Zn2Cd4SeTe5 in P3m1, +1.5% biaxial strain in the (0001) plane by HSE06 => mean atomic volume 32.7 Å3/atom
NbTaZr2O8F2 in P2 by PBEsol => mean atomic volume 13.2 Å3/atom
Nb2GeC MAX phase in P6_3/mmc by PBEsol (remark: without LO-TO splitting) => highest-frequency Γ mode without LO–TO splitting 634 cm⁻¹
Al5NP4 in Imm2 by PET-MAD-S 1.6 (machine-learned potential) => Debye characteristic temperature from elastic data 608.1 K